Calculated properties

Ag₂HfP₂ (C2/m) / LDA (remark: doubtful: the average over energy may be far from the value at the Fermi level itself, and can even change the other way) / electronic DOS in a window of about ±0.4 eV centered on the Fermi energy: 0.174 states/eV per atom
YAlSi (I41md), (110) surface, 7.2 Å film / r²SCAN+SOC / calculated energy band gap: 0.00 eV
Sc₆IrAs₂ (P6̄2m), (101̄0) face, 19.0 Å thick / HSE06 / electronic DOS in a window of about ±0.2 eV centered on the Fermi energy: 0.680 states/eV per atom
Cu₃PSSe₃ (Cm), Te_{Se} defect (site 1 of 2), 1 in every 12 substituted / r²SCAN+SOC (remark: doubtful: it includes the strain energy of another functional's geometry) / substitution energy: 0.52 eV
PdAu₆Cu (P4/mmm), V_{Au}× defect (next to 8 Au and 4 Pd), calculated in a cell of 32 atoms / r2SCAN / electronic DOS in a window of about ±0.4 eV centered on the Fermi energy: 0.306 states/eV per atom
Cd₅SSe₃Te (R3m), (112̄0) face, 4.3 Å thick / PBEsol / E_vac − E_VBM: 5.68 eV
K₂PdF₄ (P4/mmm), Cl_{F} defect, 1 in every 16 substituted / r2SCAN (remark: doubtful) / calculated widest band gap in the vicinity of the Fermi level: 2.095 eV
Li2ZnSiS2Te2 (C2) / r2SCAN / mean atomic volume: 23.4 Å³ per atom
Ag2Te3 (Immm), (001) surface, 14.9 Å film / PBEsol / electronic DOS in a window of about ±0.2 eV centered on the Fermi energy: 0.306 states/eV per atom
AlB2-type NbB₂ (P6/mmm), La_{Nb} defect, 1 in every 8 substituted / mBEEF (remark: doubtful: it includes the strain energy of another functional's geometry) / substitution energy: 3.13 eV
Sc4AsTe3Se (Cm) / r2SCAN / ΔEf: -1.49 eV atom⁻¹
Co₂PtNi₂Al₅ (P4mm), Al_{Ni}× defect (site 1 of 2), calculated in a cell of 40 atoms / HSEsol / electronic DOS in a window of about ±0.4 eV centered on the Fermi energy: 0.289 states/eV per atom